Calculated properties

| Formula | Symmetry | System | Theory | Result |
|---|---|---|---|---|
| SnSi₃ | P4̄m2, No. 115 | - | GGA-PBEsol | G_VRH 46.52 GPa; Young's modulus E in the Hill approximation 115.8 GPa; C11 144.8 GPa; C12 29.53 GPa; C13 52.48 GPa; C33 122.6 GPa |
| Al₃PAs₂ | Imm2, No. 44 | -1% strain applied along the [010] axis | PET-OMat-S (machine-learned potential) | V/N 22.5 Å³ per atom |